At the LDA level, Zn-V co-doped wurtzite AlN with 8.33% Zn and 4.17% V on the cation sites (no applied stress, one quasirandom Al₄₂Zn₄V₂N₄₈ supercell, single-domain homogeneous reversal by way of the h-BN-type structure) (remark: the same calculation in r2SCAN+rVV10 missed its lab check; real films switch at far lower fields) shows an intrinsic coercive field from max. dE/dP along the path, forward switching of 25.5 MV/cm and an E_c (intrinsic, max. path slope, backward) of 25.3 MV/cm. At the r2SCAN+rVV10 level, cation-deficient wurtzite GaN with 6.25% of cation sites vacant to compensate Si on 18.8% of cation sites (no applied stress, one quasirandom Ga₃₆Si₉N₄₈ supercell, single-domain homogeneous reversal by way of the h-BN-type structure) (remark: this method missed its lab check; real films switch at far lower fields) shows an intrinsic coercive field from max. dE/dP along the path, forward switching of 41.5 MV/cm and an E_c (intrinsic, max. path slope, backward) of 44.4 MV/cm. At the r2SCAN level, HfO₂ in the polar orthorhombic Pca2_1 phase ((101) film, biaxial strain ε = 0%, uniform switching, oxygen passing through the cation planes via the Pbcm structure) (remark: the same calculation in r2SCAN+rVV10 missed its lab check; real films switch at far lower fields) shows an intrinsic coercive field from max. dE/dP along the path, forward switching of 18.7 MV/cm and an E_c (intrinsic, max. path slope, backward) of 18.7 MV/cm. At the PBEsol level, polar orthorhombic (Pca21) Hf0.5Zr0.5O2 with Ti on 6.25% of the cation sites ((001) film at -1% biaxial strain, one quasi-random Hf15Zr15Ti2O64 cell, uniform polarization reversal with oxygen crossing the cation planes, through Pbcm) (remark: the same calculation in r2SCAN+rVV10 missed its lab check; real films switch at far lower fields) shows an intrinsic coercive field from max. dE/dP along the path, forward switching of 15.9 MV/cm and an E_c (intrinsic, max. path slope, backward) of 15.9 MV/cm. At the LDA level, wurtzite-phase AlN (stress-free, uniform polarization reversal through the layered hexagonal structure) (remark: the same calculation in r2SCAN+rVV10 missed its lab check; real films switch at far lower fields) shows an intrinsic coercive field from max. dE/dP along the path, forward switching of 28.4 MV/cm and an E_c (intrinsic, max. path slope, backward) of 28.4 MV/cm. At the r2SCAN+rVV10 level, wurtzite-type Al₀.₆₇Sc₀.₃₃N with lanthanum substituted on 16.7% of the cation sites ((0001)-oriented film at +1% epitaxial strain, biaxial, one Al₂₄Sc₁₆La₈N₄₈ special quasirandom structure, uniform switching through the hexagonal layered (h-BN-type) phase) (remark: this method missed its lab check; real films switch at far lower fields) shows an intrinsic coercive field from max. dE/dP along the path, forward switching of 21.3 MV/cm and an E_c (intrinsic, max. path slope, backward) of 21.3 MV/cm. At the LDA level, polar orthorhombic (Pca21) Hf0.5Zr0.5O2 with Al on 6.25% of the cation sites, Si on 3.12% of the cation sites and compensating vacancies on 1.56% of the O sites (stress-free, one quasi-random Zr15Hf14Al2SiO63 cell, uniform polarization reversal with the polar and spacer layers swapping roles) (remark: the same calculation in r2SCAN+rVV10 missed its lab check; the polar phase is strongly distorted; real films switch at far lower fields) shows an intrinsic coercive field from max. dE/dP along the path, forward switching of 6.5 MV/cm and an E_c (intrinsic, max. path slope, backward) of 3.2 MV/cm. At the r2SCAN+rVV10 level, Cd-doped polar orthorhombic HfO₂ (Pca2₁) with Cd on 9.38% of cation sites and charge-compensating vacancies on 4.69% of O sites (cell relaxed to zero stress, single Hf₂₉Cd₃O₆₁ SQS, all units switched together through Pbcm, oxygen penetrating the cation planes) (remark: this method missed its lab check; includes an atom's hop to another site; real films switch at far lower fields) shows an intrinsic coercive field from max. dE/dP along the path, forward switching of 17.7 MV/cm and an E_c (intrinsic, max. path slope, backward) of 16.9 MV/cm. According to PBEsol, Gd-doped polar orthorhombic Hf₀.₅Zr₀.₅O₂ (Pca2₁) with Gd on 6.25% of cation sites and charge-compensating vacancies on 1.56% of O sites ((001)-oriented film at -3% epitaxial strain, biaxial, one Hf₁₅Zr₁₅Gd₂O₆₃ special quasirandom structure, uniform switching through the t-phase) (remark: the same calculation in r2SCAN+rVV10 missed its lab check; real films switch at far lower fields) has an intrinsic coercive field from max. dE/dP along the path, forward switching of 10.1 MV/cm and an E_c (intrinsic, max. path slope, backward) of 6.8 MV/cm. According to r2SCAN, Gd,Ta-codoped polar orthorhombic HfO₂ (Pca2₁) with 12.5% Gd and 12.5% Ta on the cation sites (mechanically free, single SQS configuration Hf₂₄Gd₄Ta₄O₆₄, uniform polarization flip, spacer layers turn polar and polar layers turn into spacers) (remark: the same calculation in r2SCAN+rVV10 missed its lab check; another path to the same state is lower; real films switch at far lower fields) has an intrinsic coercive field from max. dE/dP along the path, forward switching of 8.3 MV/cm and an E_c (intrinsic, max. path slope, backward) of 15.8 MV/cm. At the LDA level, In,Ta-codoped polar orthorhombic HfO₂ (Pca2₁) with 3.12% In and 3.12% Ta on the cation sites (mechanically free, single SQS configuration Hf₃₀InTaO₆₄, uniform polarization flip, spacer layers turn polar and polar layers turn into spacers) (remark: the same calculation in r2SCAN+rVV10 missed its lab check; real films switch at far lower fields) shows an intrinsic coercive field from max. dE/dP along the path, forward switching of 20.2 MV/cm and an E_c (intrinsic, max. path slope, backward) of 20.1 MV/cm. At the PBEsol level, Mg-doped polar orthorhombic HfO₂ (Pca2₁) with Mg on 3.12% of cation sites and charge-compensating vacancies on 1.56% of O sites (biaxially strained (-3%) (111) film, single Hf₃₁MgO₆₃ SQS, coherent polarization reversal by exchange of the polar and nonpolar spacer layers) (remark: the same calculation in r2SCAN+rVV10 missed its lab check; real films switch at far lower fields) shows an intrinsic coercive field from max. dE/dP along the path, forward switching of 17.0 MV/cm and an E_c (intrinsic, max. path slope, backward) of 9.0 MV/cm. At the LDA level, polar orthorhombic (Pca21) ZrO2 with Ce on 6.25% of the cation sites ((001) film at -1% biaxial strain, one quasi-random Zr30Ce2O64 cell, uniform polarization reversal with the polar and spacer layers swapping roles) (remark: the same calculation in r2SCAN+rVV10 missed its lab check; real films switch at far lower fields) shows an intrinsic coercive field from max. dE/dP along the path, forward switching of 7.8 MV/cm and an E_c (intrinsic, max. path slope, backward) of 7.8 MV/cm. According to r2SCAN+rVV10, Y-doped polar orthorhombic Hf₀.₅Zr₀.₅O₂ (Pca2₁) with Y on 6.25% of cation sites and charge-compensating vacancies on 1.56% of O sites (film orientation (111), biaxial strain +1%, one Hf₁₅Zr₁₅Y₂O₆₃ SQS, switching path: uniform, via Pbcm, oxygen through the cation planes) (remark: this method missed its lab check; real films switch at far lower fields) has an intrinsic coercive field from max. dE/dP along the path, forward switching of 18.5 MV/cm and an E_c (intrinsic, max. path slope, backward) of 17.1 MV/cm. According to r2SCAN, wurtzite-type AlN with lutetium substituted on 4.17% of the cation sites (no applied stress, one quasirandom Al₄₆Lu₂N₄₈ supercell, single-domain homogeneous reversal by way of the h-BN-type structure) (remark: the same calculation in r2SCAN+rVV10 missed its lab check; real films switch at far lower fields) has an intrinsic coercive field from max. dE/dP along the path, forward switching of 31.0 MV/cm and an E_c (intrinsic, max. path slope, backward) of 31.2 MV/cm. At the r2SCAN level, polar orthorhombic (Pca21) ZrO2 with Y on 6.25% of the cation sites and compensating vacancies on 1.56% of the O sites ((001) film at 0% biaxial strain, one quasi-random Zr30Y2O63 cell, uniform polarization reversal with oxygen crossing the cation planes, through Pbcm) (remark: the same calculation in r2SCAN+rVV10 missed its lab check; real films switch at far lower fields) shows an intrinsic coercive field from max. dE/dP along the path, forward switching of 15.9 MV/cm and an E_c (intrinsic, max. path slope, backward) of 15.4 MV/cm. At the r2SCAN+rVV10 level, Ba-doped polar orthorhombic HfO₂ (Pca2₁) with Ba on 3.12% of cation sites and charge-compensating vacancies on 1.56% of O sites (film orientation (111), biaxial strain -3%, one Hf₃₁BaO₆₃ SQS, switching path: uniform, via Pbcm, oxygen through the cation planes) (remark: this method missed its lab check; real films switch at far lower fields) shows an intrinsic coercive field from max. dE/dP along the path, forward switching of 17.2 MV/cm and an E_c (intrinsic, max. path slope, backward) of 20.2 MV/cm. At the r2SCAN level, V/N co-substituted polar orthorhombic Hf₀.₅Zr₀.₅O₂, V at 6.25% of the cation sublattice and N at 3.12% of the anion sublattice (cell relaxed to zero stress, single Hf₁₅Zr₁₅V₂O₆₂N₂ SQS, all units switched together via the tetragonal structure) (remark: the same calculation in r2SCAN+rVV10 missed its lab check; real films switch at far lower fields) shows an intrinsic coercive field from max. dE/dP along the path, forward switching of 10.7 MV/cm and an E_c (intrinsic, max. path slope, backward) of 14.7 MV/cm. At the LDA level, polar orthorhombic (Pca21) Hf0.5Zr0.5O2 with Al on 3.12% of the cation sites, Ga on 3.12% of the cation sites and compensating vacancies on 1.56% of the O sites (stress-free, one quasi-random Hf15Zr15AlGaO63 cell, uniform polarization reversal through the tetragonal structure) (remark: the same calculation in r2SCAN+rVV10 missed its lab check; the tetragonal structure is distorted; real films switch at far lower fields) shows an intrinsic coercive field from max. dE/dP along the path, forward switching of 8.3 MV/cm and an E_c (intrinsic, max. path slope, backward) of 5.2 MV/cm. According to LDA, polar orthorhombic (Pca21) ZrO2 with Lu on 12.5% of the cation sites and Nb on 12.5% of the cation sites (stress-free, one quasi-random Zr24Lu4Nb4O64 cell, uniform polarization reversal through the tetragonal structure) (remark: the same calculation in r2SCAN+rVV10 missed its lab check; real films switch at far lower fields) has an intrinsic coercive field from max. dE/dP along the path, forward switching of 9.5 MV/cm and an E_c (intrinsic, max. path slope, backward) of 10.1 MV/cm. At the PBEsol level, wurtzite-type AlN with gallium substituted on 66.7% of the cation sites (no applied stress, one quasirandom Ga₃₂Al₁₆N₄₈ supercell, single-domain homogeneous reversal by way of the h-BN-type structure) (remark: the same calculation in r2SCAN+rVV10 missed its lab check; real films switch at far lower fields) shows an intrinsic coercive field from max. dE/dP along the path, forward switching of 40.1 MV/cm and an E_c (intrinsic, max. path slope, backward) of 40.1 MV/cm. At the r2SCAN level, wurtzite-type ZnO with magnesium substituted on 16.7% of the cation sites ((0001)-oriented film at 0% epitaxial strain, biaxial, one Zn₄₀Mg₈O₄₈ special quasirandom structure, uniform switching through the hexagonal layered (h-BN-type) phase) (remark: the same calculation in r2SCAN+rVV10 missed its lab check; real films switch at far lower fields) shows an intrinsic coercive field from max. dE/dP along the path, forward switching of 26.0 MV/cm and an E_c (intrinsic, max. path slope, backward) of 25.9 MV/cm. According to PBEsol, the polar Pca2₁ phase of Hf₀.₅Zr₀.₅O₂ with 6.25 cat.% Si (film orientation (001), biaxial strain -2%, one Hf₁₅Zr₁₅Si₂O₆₄ SQS, switching path: uniform, via Pbcm, oxygen through the cation planes) (remark: the same calculation in r2SCAN+rVV10 missed its lab check; real films switch at far lower fields) has an intrinsic coercive field from max. dE/dP along the path, forward switching of 18.0 MV/cm and an E_c (intrinsic, max. path slope, backward) of 17.5 MV/cm. At the r2SCAN level, Zn-doped polar orthorhombic Hf₀.₅Zr₀.₅O₂ (Pca2₁) with Zn on 3.12% of cation sites and charge-compensating vacancies on 1.56% of O sites (cell relaxed to zero stress, single Zr₁₆Hf₁₅ZnO₆₃ SQS, all units switched together through Pbcm, oxygen penetrating the cation planes) (remark: the same calculation in r2SCAN+rVV10 missed its lab check; real films switch at far lower fields) shows an intrinsic coercive field from max. dE/dP along the path, forward switching of 16.1 MV/cm and an E_c (intrinsic, max. path slope, backward) of 16.1 MV/cm. According to r2SCAN, wz-AlN:Sc (33.3 at.% of cations) with Sc in unbroken [0001] columns (unstressed, Al₃₂Sc₁₆N₄₈ simulation cell, collective (uniform) polarization switching through a layered hexagonal intermediate structure) (remark: the same calculation in r2SCAN+rVV10 missed its lab check; real films switch at far lower fields) has an intrinsic coercive field from max. dE/dP along the path, forward switching of 17.7 MV/cm and an E_c (intrinsic, max. path slope, backward) of 17.7 MV/cm. According to PBEsol, polar o-HfO₂ with 6.25% of the cations replaced by Sr, placed by filling adjacent cation planes normal to its b axis in turn, and 3.12% of the O sites vacant for compensation (uniform P → −P switching, O through the cation planes via Pbcm, unstressed Hf₃₀Sr₂O₆₂ cell) (remark: the same calculation in r2SCAN+rVV10 missed its lab check; real films switch at far lower fields) has an intrinsic coercive field from max. dE/dP along the path, forward switching of 21.4 MV/cm and an E_c (intrinsic, max. path slope, backward) of 21.4 MV/cm. At the PBEsol level, Zn-Zr co-doped wurtzite AlN with 25% Zn and 25% Zr on the cation sites (no applied stress, one quasirandom Al₂₄Zn₁₂Zr₁₂N₄₈ supercell, single-domain homogeneous reversal by way of the h-BN-type structure) (remark: the same calculation in r2SCAN+rVV10 missed its lab check; real films switch at far lower fields) shows an intrinsic coercive field from max. dE/dP along the path, forward switching of 12.1 MV/cm and an E_c (intrinsic, max. path slope, backward) of 12.8 MV/cm. At the r2SCAN level, Pca2_1 HfO₂:Zr (75% of cation sites) with the dopants placed in successive adjacent cation planes perpendicular to the polar phase's c axis (uniform P → −P switching, O through the cation planes via Pbcm, unstressed Zr₂₄Hf₈O₆₄ cell) (remark: the same calculation in r2SCAN+rVV10 missed its lab check; real films switch at far lower fields) shows an intrinsic coercive field from max. dE/dP along the path, forward switching of 15.5 MV/cm and an E_c (intrinsic, max. path slope, backward) of 15.5 MV/cm. At the r2SCAN+rVV10 level, Pca2_1 HfO₂:(Y,Gd) with 3.12% Y and 3.12% Gd on the cation sublattice and 1.56% charge-compensating V_O on the O sublattice (mechanically free, single SQS configuration Hf₃₀YGdO₆₃, uniform polarization flip, spacer layers turn polar and polar layers turn into spacers) (remark: this method missed its lab check; another path to the same state is lower; real films switch at far lower fields) shows an intrinsic coercive field from max. dE/dP along the path, forward switching of 16.8 MV/cm and an E_c (intrinsic, max. path slope, backward) of 14.4 MV/cm. At the PBEsol level, wurtzite-type Al₀.₆₇Sc₀.₃₃N with gallium substituted on 8.33% of the cation sites ((0001)-oriented film at -3% epitaxial strain, biaxial, one Al₂₈Sc₁₆Ga₄N₄₈ special quasirandom structure, uniform switching through the hexagonal layered (h-BN-type) phase) (remark: the same calculation in r2SCAN+rVV10 missed its lab check; real films switch at far lower fields) shows an intrinsic coercive field from max. dE/dP along the path, forward switching of 33.3 MV/cm and an E_c (intrinsic, max. path slope, backward) of 33.5 MV/cm. At the r2SCAN+rVV10 level, polar orthorhombic (Pca21) ZrO2 with Mo on 6.25% of the cation sites and compensating vacancies on 3.12% of the cation sites (stress-free, one quasi-random Zr29Mo2O64 cell, uniform polarization reversal with the polar and spacer layers swapping roles) (remark: this method missed its lab check; the saddle didn't fully converge; another path to the same state is lower; real films switch at far lower fields) shows an intrinsic coercive field from max. dE/dP along the path, forward switching of 12.8 MV/cm and an E_c (intrinsic, max. path slope, backward) of 13.4 MV/cm. At the PBEsol level, the ferroelectric orthorhombic phase of HfO₂ with 50% Zr on cation sites, the dopants filling neighbouring cation layers perpendicular to [010] one after another (Hf₁₆Zr₁₆O₆₄ cell at zero stress, coherent polarization reversal in which polar layers become spacers and vice versa) (remark: the same calculation in r2SCAN+rVV10 missed its lab check; another path to the same state is lower; real films switch at far lower fields) shows an intrinsic coercive field from max. dE/dP along the path, forward switching of 17.0 MV/cm and an E_c (intrinsic, max. path slope, backward) of 16.9 MV/cm.